Simulation summary

Sr2Ca2Bi2Se (space group I4/mmm)
functional: r²SCAN+rVV10
atomic volume: 35.5 Å³ per atom

rhombohedral AgNi₈In₃ intermetallic (space group R3m), fixed AgCu₈In₃ cell
functional: r²SCAN
⟨dNN⟩: 2.588 Å
average distance from the Ni site to its first coordination shell: 2.593 Å

tetragonal Pt₅RuZn₄ intermetallic (space group P4/mmm)
functional: r²SCAN
calculated electronic band gap: 0.00 eV

rhombohedral chromium tin silicide (Cr₆SnSi) (space group R-3)
functional: PET-OMat-S (machine-learned potential)
atomic volume: 12.7 Å³ per atom